{"formula": "amorphous InGaZnO4 with 6.9 OH per nm²", "case": "surface Zn atom (bonded to 3 O, and to O of the adsorbate; 0.8 Å below the adsorbate-free surface's top heavy atom) beside intact adsorbed MoO2Cl2, coverage 0.86 per nm²", "xc": "r2SCAN ΔSCF on r2SCAN+rVV10 geometries", "remark": "its lab check passed, but had no case like this; one small patch, and a learned potential made the glass; the surface is metastable, as it has a lower form; partly dissociated, with a bond stretched by over 18%; its calibration, in a metal, may not carry over; at best metastable, as a reacted form is lower; a bond of the surface opens", "Zn 2p3/2 binding energy (referenced to the vacuum level of the adsorbate-free surface, calibrated to one measured line) [eV]": 1026.10}
{"formula": "(111) surface of iridium with 25% of its fcc hollows occupied by oxygen in a 2×2 superstructure", "case": "Zn atom (in CH3Zn; bonded to C, and to 3 Ir of the surface) of reacted ZnMe2 (split into CH3Zn (on Ir) and CH3 (on Ir)), surface concentration Γ = 0.98 nm⁻²", "xc": "r2SCAN ΔSCF on r2SCAN+rVV10 geometries", "remark": "its lab check passed, but had no case like this; its calibration, in a metal, may not carry over; other products may be lower", "Fermi-referenced Zn 2p3/2 XPS binding energy calibrated to a single measured peak [eV]": 1020.88}